r2SCAN+rVV10 gives a Mn adatom on Zn(0001) (remark: this method missed its lab check on barriers; functionals disagree on its spin) a lowest hopping diffusion barrier of 0.014 eV. HSE06 gives interstitial Fe in CuAu-ordered GaAlAs2 [P-4m2] (an ordered alloy) (remark: a lower state may be missing; a charge may not be stable; this method missed its lab check) an upper limit of the stable charge-state range of 2 e. r²SCAN predicts that monoclinic (P21/c) HfO2 with Se on 1.56% of the anion sites (stress-free, Hf32O63Se cell) (remark: not checked against measurements) has a total energy difference with respect to the polar Pca2_1 polymorph of -65.4 meV per formula unit. r2SCAN+rVV10 gives a surface Ti atom (bonded to 5 O, and to O of the adsorbate; 0.7 Å below the adsorbate-free surface's top heavy atom) beside intact adsorbed hexafluoroacetylacetone (enol) on clean (101)-oriented anatase-type TiO2 surface (at a coverage of 0.86/nm²) (remark: at best metastable, as a reacted form is lower) a shortest Ti–O bond length of 1.91 angstrom, a largest bond length d(Ti–O) of 2.12 angstrom and a surface–adsorbate Ti–O bond length of 1.93 angstrom. r2SCAN+rVV10 predicts that single W atom on free-standing ML 1T-PtSe2 with a top-bottom Se vacancy pair at the shortest possible separation (at the lowest-energy site) (remark: a lower state that displaces an atom of the sheet isn't counted) has an absolute out-of-plane displacement from the sheet mid-plane of 0.46 angstrom, a QB(W) of 1.36 e, an atomic moment of tungsten by Hirshfeld analysis of 0.59 μB, a N↑ − N↓ of 0.0 μB, a nearest-neighbour W–Pt distance of 2.38 angstrom and a nearest-neighbour W–Se distance of 2.42 angstrom. PBE0-D3(BJ)/SMD//B3LYP-D4 predicts that the Ti–O bond-breaking reaction of the TiO2 model cluster Ti(OH)3-OTi(OH)3 with AcOH in water (plus 3 explicit H2O, etchant conc. 1 M, route beginning with attachment of the incoming group to the metal) (remark: this method missed its lab check; includes the metal's uptake of water; the metal may hold too few waters; forms with a further bridge, which can be much lower, were left out) has a reactant-complex free energy at 25 °C, referenced to the free reactants of 5.7 kJ mol⁻¹, a ΔG_TS1 relative to the sum of the isolated reactants (Ti–O bond making, T = 25 °C) of 21.0 kJ mol⁻¹, a G_rel of the 1st intermediate (intact bond, new metal-bound group other than H2O, T = 25 °C, referenced to separated reactants) of -5.1 kJ mol⁻¹, a relative Gibbs energy of TS2 (hydrogen transfer, 25 °C, separated reactants as zero) of 6.9 kJ mol⁻¹, a relative free energy of the bond-intact second intermediate bearing a new non-aqua ligand on the metal (25 °C, sum of isolated reactants set to zero) of 13.3 kJ mol⁻¹ and a ΔG(separated reactants → product complex) at 25 °C of 39.5 kJ mol⁻¹. r2SCAN ΔSCF on r2SCAN+rVV10 geometries predicts that a C atom (in C5H7O2; bonded to 3 H and C; one of 2 alike) of reacted acetylacetone (enol) (split into C5H7O2 (on Y) and H (on O)) on fluorinated (111)-oriented bixbyite Y2O3 surface with 3.1 μ-F per nm² (at a coverage of 0.52/nm²) (remark: not checked against measurements; other products may be lower) has a C 1s core-level shift relative to C bonded to 3 H and C in gas-phase Hacac, averaged over 2 such atoms of -1.01 eV, an initial-state part of the C 1s shift (relative to C bonded to 3 H and C in gaseous Hacac, a mean over 2 such atoms) of -0.08 eV and a final-state (screening) part of the C 1s shift (relative to C bonded to 3 H and C in gaseous Hacac, a mean over 2 such atoms) of -0.93 eV. HSE06 predicts that a Ga-vacancy complex in Ge-I (at the measured lattice, charge -2, spin 1/2, about Cs symmetry, nucleus: Ge with 4 Ge at 2.45 to 2.51 Å, 4.47 Å from the atom with the most spin, mean of 2 alike) (remark: probably depends on the cell's size; sensitive to the k-mesh) has a spin-up minus spin-down electron count in the atom's Voronoi cell of 0.012 electrons, a s contribution to the site's PAW-sphere spin magnetisation of 0.001 electrons and a p-projected spin magnetization within the atom's PAW sphere of 0.007 electrons. r²SCAN predicts that Sb on Pt's site in PtAl2 [Fm-3m] (rich limits set by the pure elements or spontaneous vacancies, ignoring other compounds) (remark: not checked against measurements) has a solution energy of Sb under Pt-rich conditions, relative to bulk Sb of 2.51 eV and a solution energy of Sb under Al-rich conditions, relative to bulk Sb of -0.39 eV. r²SCAN predicts that a defect pair of a vacancy on the As sublattice and an O-for-As substitution in ZB GaAs (total spin moment of 1 μB in the +1 charge state and 0 μB in the 0 charge state, with a metastable structure in the +1 charge state) (remark: one charge is never the lowest (negative U)) has a mass-weighted lattice relaxation ΔQ between the +1 and 0 charge states of 10.67 amu^½ Å and a ΔR_max between charge states +1 and 0 of 0.85 angstrom. dielectric-dependent range-separated hybrid r2SCAN predicts that Cd_BV_N centre in freestanding single-layer hexagonal BN (remark: the electrons may not be bound; the conduction band edge is a weakly bound state; such values missed their lab check) has a charge-state transition level (−/2−) under the CBM of -0.21 eV. HSE06 gives a Mo-for-Ti substitution in rhombohedral BaTiO3 [R3m] (remark: a charge may not be stable; less sure for a partly filled d or f shell; the carriers may be the host's own; the host's gap is unsure) a charge-state transition level (−/2−) referenced to the VBM of 3.46 eV and a charge-state transition level (−/2−) under the CBM of 0.70 eV. r²SCAN predicts that an Sn atom inserted into amorphous Ni60Nb40 (initial guess: largest voids, structure relaxed, mean across sites) (remark: not checked against measurements; a learned potential made the glass) has an incorporation energy with respect to bulk Sn of 0.44 eV. DD-PBE0 on HSE06 geometries predicts that W on Si's site in 3C-SiC [F-43m] (3C polytype, charge 0, spin 1, about Td symmetry, nucleus: Si with 4 C at 1.89 Å, 4.36 Å from the atom with the most spin, mean of 6 alike) has a spin-up minus spin-down electron count in the atom's Voronoi cell of 0.001 electrons. r2SCAN ΔSCF on r2SCAN+rVV10 geometries gives a surface O atom (bonded to 2 Hf, and to Si of the adsorbate; 0.1 Å below the adsorbate-free surface's top heavy atom) beside reacted Si(OEt)4 (split into C6H15O3Si (on Hf and O) and C2H5O (on Hf)) on fluorinated monoclinic HfO2(001) surface with 7.6 bridging F atoms per nm² (at a coverage of 0.95/nm²) (remark: its lab check passed, but had no case like this; one of several forms of this termination; the surface is metastable, as it has a lower form; other products may be lower) an O 1s core ionization energy (relative to the vacuum level of the surface with no adsorbate, calibrated using one experimental peak) of 537.48 eV, an O 1s core-level shift with respect to the substrate line of 1.04 eV, an O 1s core-level shift excluding final-state screening, relative to the same line of the substrate of 0.33 eV and a final-state contribution to the O 1s core-level shift relative to the substrate peak of 0.71 eV. LAK on r2SCAN geometries gives an In atom (bonded to 6 O at 2.13 to 2.25 Å) (the higher in coupling of 2 such) in amorphous In-Ga mixed oxide with a molar In-to-Ga ratio of 2:1 (defect-free, melt-quenched sample 4) (remark: such values missed their lab check, which had only other elements; a learned potential made the glass; the sign means little, as η is near 1) a ¹¹⁵In NMR quadrupolar coupling parameter C_Q of 59 MHz. rev-vdW-DF2 gives TiSi2(131) (C54 structure) with mixed Si/Ti termination and subsurface interstitial O (Miller indices for a < b < c, oxygen at 1.4 atoms/nm², lowest-energy site 2.15–4.3 Å deep) a frozen-host frequency of the lowest-lying of the three vibrational modes of the oxygen atom of 351 1/cm, a middle of the three vibrational frequencies of O (host atoms fixed) of 442 1/cm and a vibrational wavenumber of O in the frozen host (highest of its three modes) of 571 1/cm. rev-vdW-DF2 predicts that the reaction Ru(Me-amd)2(CO)2* → Ru(CH3NC(CH3)NCH2)(Me-amd)(CO)2* + H* on Ru(10-15) precovered with 11.8 H per nm² (1.69 nm² cell, Me-amd: N,N'-dimethylacetamidinate) has a TS C···H distance (bond cleavage) of 1.52 angstrom, a magnitude of the imaginary frequency at the transition state in the rigid-slab approximation of 894 1/cm, a Q_ads^TS (Bader, net) of -1.01 e and a zero-point vibrational energy correction to the forward reaction barrier of -0.18 eV. rev-vdW-DF2 predicts that an ordered monolayer of the phosphonic acid C6H6F9O3P (R-PO(OH)2 → RPO3H* + ½ H2, R = 1H,1H,2H,2H-perfluorohexyl) on adsorbate-free Rh(111) surface (coverage 2.68 molecules nm⁻², 1 per surface cell) (remark: this kind of calculation missed its lab check) has a SAM thickness (uncoated surface's top atom to molecules' top atom, H atoms excluded) of 9.1 angstrom. ωB97X-D3(BJ) gives the reactant complex of the gas-phase protolysis ZnCl2 + CH3CH(CH3)OH → Zn(CH3CH(CH3)O)Cl + HCl (singlet) a d(Zn–Cl) for the bond broken by the reaction of 2.14 angstrom, a Mayer bond order of the Zn–Cl bond broken in the reaction of 1.01, a d(H–O) for the bond broken by the reaction of 0.97 angstrom, a Mayer bond order of the H–O bond broken in the reaction of 0.95, a Zn–O separation for the bond created by the reaction of 2.08 angstrom and a Mayer bond index of the Zn-O bond that the reaction creates of 0.30. B2GP-PLYP-D3(BJ)//ωB97X-D3(BJ) gives the gas-phase dissociative electron attachment e⁻ + S(NEtMe)2 → S(NEtMe) + NEtMe⁻ (remark: not checked against measurements) an Eth (thermochemical, 0 K) of 1.38 eV. rev-vdW-DF2//r2SCAN+rVV10 gives the etch step (*NH)2(*O)Si(OH) + H2O(g) + H2O(g) → (*NH)(*O)Si(OH)2 + *NH2 + H2O(g) (H2O breaking the Si-N back bond, with a second H2O as the proton's relay) on NH2/OH/NH-terminated a-Si2N2O (1.7, 3.4 and 3.4 groups/nm², respectively) (1.18 nm² slab cell, reaction at the Si with starting bonds of 1.62 and 1.66 Å to O and 1.70 and 1.73 Å to N, of which the 1.73 Å one is cleaved) (remark: not checked against measurements; one patch of a glass that a learned potential made; one site of one small amorphous model; the surface is metastable, as it has a lower form) an energy of co-adsorption of both molecules prior to reaction (exothermic negative) of -1.39 eV and a ΔEr for the most favorable site identified (isolated reactants → isolated products) of -0.85 eV. r2SCAN ΔSCF on r2SCAN+rVV10 geometries gives a surface Cu atom (bonded to 9 Cu, and to Ti of the adsorbate; level with the adsorbate-free surface's top heavy atom; Cu-Cu 2.46 to 2.54 Å, Cu-adsorbate Ti 2.61 Å; one of 2 alike) beside the adsorbed product of the step Ti(NMe2)3* → Ti(NMe2)2* + NMe2* (earlier: Ti(NMe2)4 dissociates at its bond to NMe2) on bare Cu(111) slab (at a coverage of 1.14/nm²) (remark: its lab check passed, but had no case like this; the product may have lower forms) a Cu 2p3/2 core-level binding energy relative to EF (calibrated against one experimental peak) of 932.81 eV, a Cu 2p3/2 core-level shift with respect to the substrate line of 0.00 eV, a Cu 2p3/2 core-level shift excluding final-state screening, relative to the same line of the substrate of 0.14 eV and a final-state contribution to the Cu 2p3/2 core-level shift relative to the substrate peak of -0.14 eV. r²SCAN gives an O atom (bonded to 3 Ga; to 3 Ga and 1 Zn without the defect; 3.80 Å from the defect) at interstitial H (charge -1; as a hydroxyl; nearest metals Zn at 2.4 Å, In at 2.7 Å, In at 2.8 Å, In at 2.8 Å and Ga at 3.4 Å) in amorphous phase of In-Ga-Zn-O with 4:2:3 cation stoichiometry (remark: such values missed their lab check; a learned potential made the glass; it may ionize in a larger cell; metals trap two of the electrons, and in HSE06 such forms are almost never as stable as charge +1; includes a lasting rearrangement of the glass) a ¹⁷O quadrupole coupling constant (C_Q) of 4.25 MHz and an asymmetry parameter η of the electric field gradient tensor of 0.39. DD-RSH-CAM predicts that a Bi-for-Ga substitution in cubic GaSb (remark: an unsure finite-size correction; spin-orbit coupling matters here, and is left out) has a charge-state transition level (+/0) referenced to the VBM of 0.42 eV and a charge-state transition level (+/0) under the CBM of 0.60 eV. r²SCAN gives a Nb-for-Ta substitution in TaC [Fm-3m] (rich limits from the elemental reference phases or the onset of spontaneous vacancy formation, neglecting secondary compound phases) (remark: not checked against measurements) a solution energy of Nb under Ta-rich conditions, relative to bulk Nb of -0.79 eV and a solution energy of Nb under C-rich conditions, relative to bulk Nb of -1.42 eV. DD-r2SCAN gives a defect pair of a native O interstitial and a Sn-for-Si substitution in alpha-quartz SiO2 [P3_221] (ground-state structure at each charge state q) (remark: not checked against measurements) a V_rel (q = +1, EF = VBM) of 25.2 Å3 and a V_rel (q = +1, EF = CBM) of 45.9 Å3. PBEsol ΔSCF on r2SCAN+rVV10 geometries gives a C atom (in C2H5S; bonded to 3 H and C) of reacted EtSH (split into C2H5S (on Zn) and H (on O)) on bare wurtzite ZnO(10-10) (coverage 0.75 per nm²) (remark: not checked against measurements; other products may be lower) a C 1s ΔBE vs. C bonded to 3 H and C in EtSH gas of -1.10 eV. LAK on r2SCAN geometries gives an H atom (neighbours Ga at 1.53 Å (which has 3 O); nearest O at 2.33 and 2.36 Å) at an O vacancy holding one H (charge 0; as H on metal; the missing O was bonded to 2 In and 2 Ga; nearest metals Ga at 2.0 Å, In at 2.1 Å, Ga at 2.2 Å, In at 2.2 Å and Zn at 3.4 Å) in amorphous phase of In-Ga-Zn-O with 2:3:1 cation stoichiometry (remark: not checked against measurements; a learned potential made the glass; it may ionize in a larger cell; this form is never the stable one in HSE06) an A_iso(¹H) of 65 MHz, a principal value of A(¹H) with the smallest magnitude of 62.0 MHz, an intermediate-magnitude principal value of the ¹H hyperfine tensor of 63.9 MHz and a ¹H hyperfine coupling tensor principal component (largest in magnitude) of 69.2 MHz. r2SCAN with semicore states gives an O atom (bonded to 1 In, 1 Ga and 2 Zn at 1.86 to 2.15 Å) in amorphous phase of In-Ga-Zn-O with 1:2:1 cation stoichiometry (defect-free, melt-quenched sample 5) (remark: such values missed their lab check; a learned potential made the glass) a ¹⁷O quadrupole coupling constant (C_Q) of -2.89 MHz. LAK on r2SCAN geometries gives an In atom (bonded to 6 O; 2.68 Å from the defect) at interstitial H (charge -1; as a hydroxyl; nearest metals In at 2.6 Å, In at 2.6 Å, In at 2.7 Å, In at 2.7 Å and In at 3.1 Å) in amorphous In-Ga mixed oxide with a molar In-to-Ga ratio of 3:1 (remark: such values missed their lab check, which had only other elements; a learned potential made the glass; metals trap two of the electrons, and in HSE06 such forms are almost never as stable as charge +1; includes a lasting rearrangement of the glass) a ¹¹⁵In NMR quadrupolar coupling parameter C_Q of 212 MHz. transition-state theory with Eckart tunneling on ωB97M-V//ωB97X-D3(BJ) predicts that the gas-phase ligand exchange Ta(N(CH3)2)5 + Si2H6 → TaH(N(CH3)2)4 + CH3N(CH3)SiH2SiH3 (remark: not checked against measurements) has a log10(k∞/k_coll) at 100 °C of -11.7, a log10(k∞/k_coll) at 200 °C of -10.6, a log10(k∞/k_coll) at 300 °C of -9.9 and a log10(k∞/k_coll) at 400 °C of -9.4.